ordered Mg0.5Zn0.5O in P3m1, (10-10) plane strained biaxially by +1% by PBE → volume 12.4 Å³/atom
Al3P2As in P3m1, -1.2% biaxial strain in the (0001) plane by PBEsol → volume 20.9 Å³/atom
ordered Na0.5Li0.5Ba3N in P-6m2, (0001) plane strained biaxially by +1% by PBEsol → volume 41.2 Å³/atom
cubic Li3Bi in Fm-3m by PBE+D3(BJ) → volume 17.3 Å³/atom
HfZrN in Cmmm, ε_[010] = -2%, uniaxial by PBEsol → volume 15.2 Å³/atom
BaPbHf2O6 in Cm by MACE-MPA-0+D3(BJ) (machine-learned potential) → volume 14.5 Å³/atom
La2ScNb in Pmm2 by PET-OMat-S (machine-learned potential) → volume 27.1 Å³/atom
HgCrSbO4 in Pnma by PBE+U → volume 16.6 Å³/atom
LiYSe2 in R-3m by PBEsol → volume 22.2 Å³/atom
Zn2Ag3In3 in P-6m2 by BLYP (remark: doubtful: it relaxed to a cell whose proportions differ from the given one's by over 8%) → volume 23.0 Å³/atom
CaMnAsBi in I4/mmm, (001) plane strained biaxially by +3% by MACE-MPA-0 (machine-learned potential) → volume 25.9 Å³/atom
Sn5SiGe6 in P31m, +2% biaxial strain in the (0001) plane by PBE → volume 29.4 Å³/atom